First-principles data

Calculations on Mo7 N8 Ta1 (P3m1, No. 156) with WC yield a computed bandgap energy of 0.0 eV.